Calculated properties

compound & space group & case & method & result \\
\hline
Sn₂Lu₂O₇ & Fd3̄m & conduction electrons & HSE06 with spin–orbit coupling & Seebeck coefficient at 300 K and a carrier concentration of 1e+18 cm⁻³ -352 μV/K; Seebeck coefficient at 300 K and a carrier concentration of 1e+19 cm⁻³ -168 μV/K; Seebeck coefficient at 300 K and a carrier concentration of 1e+20 cm⁻³ -47 μV/K \\
KMgBi & P4/nmm & electrons & HSE06 with spin–orbit coupling & Seebeck coefficient at 300 K and a carrier concentration of 1e+18 cm⁻³ -166 μV/K; Seebeck coefficient at 300 K and a carrier concentration of 1e+19 cm⁻³ -53 μV/K \\
zinc-blende BeO & - & conduction electrons & HSE06 with spin–orbit coupling & Seebeck coefficient at 300 K and a carrier concentration of 1e+18 cm⁻³ -492 μV/K; Seebeck coefficient at 300 K and a carrier concentration of 1e+19 cm⁻³ -296 μV/K; Seebeck coefficient at 300 K and a carrier concentration of 1e+20 cm⁻³ -122 μV/K; Seebeck coefficient at 300 K and a carrier concentration of 1e+21 cm⁻³ -30 μV/K \\
YO(OH) & P21/m & holes & HSE06 with spin–orbit coupling & Seebeck coefficient at 300 K and a carrier concentration of 1e+18 cm⁻³ 602 μV/K; Seebeck coefficient at 300 K and a carrier concentration of 1e+19 cm⁻³ 405 μV/K; Seebeck coefficient at 300 K and a carrier concentration of 1e+20 cm⁻³ 214 μV/K; Seebeck coefficient at 300 K and a carrier concentration of 1e+21 cm⁻³ 57 μV/K \\